First-principles data

| Compound | Space group | Method | Remark | Energy relative to the composition-weighted average of Zr3PdZn2 and Ta3PdZn2 in their P4/mmm forms [meV atom⁻¹] |
|---|---|---|---|---|
| PdTa2Zn2Zr | I4mm | AM05 | doubtful: it includes the strain energy of another functional's geometry | 21.00 |
| Pd2Ta5Zn4Zr | I4/mmm | PET-MAD-S 1.6 (machine-learned potential) | doubtful: the cell and its end members may not have kept one structure | 7.222 |